Computed values

Calculations on Ta₂Ti₃S₇ (space group P3m1, #156) with r²SCAN+D4 yield an average volume per atom of 17.4 Å³/atom.

With r²SCAN+rVV10, we obtain for NiCr2Se2S2 (space group C2/m) an electron DOS mass of 5.77 m0, a smallest principal value of the conduction-band effective mass tensor of 1.64 m0, a heaviest principal electron mass of 3.33 m0, an energy separation to the next conduction band at the CBM of 0.54 eV, a valence-band DOS effective mass of 1.28 m0 and a smallest principal effective mass of holes of 0.29 m0.

With r²SCAN+U, we obtain for CrInO₃ (space group R3̄, #148) a formation enthalpy of -2.12 eV atom⁻¹.

With r²SCAN, we obtain for Ru₃TiC (space group Pm3̄m, #221) an average volume per atom of 12.8 Å³/atom.

With HSE, we obtain for LiWO₃(OH)·H₂O (space group P2₁, #4) a computed Eg^dir of 3.93 eV.

With r²SCAN+rVV10, we obtain for silicon monotelluride (space group Cmc2₁, #36) a formation enthalpy of -0.02 eV atom⁻¹.

With r²SCAN+U, we obtain for Na2LiVF6 (space group C2/m) a formation enthalpy of -3.14 eV atom⁻¹.

With r²SCAN, we obtain for ScZrSi3 (space group Pmmn) a spectrally averaged (700–1350 nm) volume-normalised absorption of a small nanosphere in water of 5.3 μm² per μm³ and a spectrally averaged (400–700 nm) volume-normalised absorption of a small nanosphere in water of 11.5 μm² per μm³.

Calculations on Al₆Sr₄O₁₁Te (space group Cm, #8) with G0W0 with the Bethe-Salpeter equation (from r²SCAN) (remark: estimated for the indirect exciton, with the direct one at 4.03 eV) yield a computed optical bandgap at the G0W0/BSE level of 3.62 eV.

With a learned potential, harmonic, on a structure that the potential relaxed and DFT didn't, we obtain for K2Pb2Se3 (space group R3) a wavenumber of the lowest-lying q = 0 optical phonon computed with an ML potential (negative for an unstable mode) of 31 1/cm, a highest Γ-point phonon frequency without LO-TO splitting (machine-learning potential) of 164 1/cm, a phonon ω_min over cell-doubling q (ML potential, < 0 if imaginary) of 19 1/cm, a most negative phonon frequency (MLIP, 0 if no imaginary modes) of 0 1/cm, a phonon ω_max (MLIP) of 182 1/cm and an average vibrational frequency calculated with a machine-learned force field of 99 1/cm.

With HSE, we obtain for Zn₄NaSb₃ (space group P6₃/mmc, #194) a computed energy gap of 0.00 eV.

With r²SCAN, we obtain for ZnThC (space group Cmcm, #63) a density of 9.69 g/cm^3, a formation energy ΔEcp relative to the most competing phases of 68 meV per atom and an atomization energy per atom of 5.32 eV atom⁻¹.